[the Bethe-Salpeter equation (on r²SCAN's bands, from HSE06's gap)] ordered inverse spinel magnesium orthotitanate, gap: HSE06: photon energy of the first bright exciton (counted from HSE06's gap) = 3.79 eV
[r²SCAN+U] Li4Ni3V3Sb2O16 in Cm: density = 4.98 g/cm³, energy above competing phases = 44 meV/atom
[DFT-r2SCAN] Fe5Pt(331) surface in Cmmm, No. 65: surface energy = 2.49 J/m2
[the study of adsorption in HSE06 (starting from r²SCAN+rVV10's structures)] K3GdBr6(10-1) surface in C2, No. 5: adsorption energy of CO by HSE06 = -0.386 eV
[DFT-r2SCAN] GdIn in P4/mmm, (210) surface: surface energy = 1.06 J/m2
[DFT-r2SCAN] Lu3PbC2 in P63/mmc: density = 10.93 g/cm³, energy above competing phases = 57 meV/atom, cohesive energy = 5.75 eV/atom, states at Fermi level = 0.41 per eV per atom
[DFT-r2SCAN] HgCd2O3 in R-3m, No. 166: volume = 15.1 Å³/atom
[DFT-r2SCAN] La4Ga2Sn5 in P2/m, No. 10: elongation of the equilibrium shape = 1.09, flatness of the equilibrium shape = 1.081, share of the equilibrium shape on its main form of face = 24 %, mean surface energy of the equilibrium shape = 0.78 J/m², formation energy of a 5 nm particle = -0.635 eV per atom, sphericity of the equilibrium shape = 0.94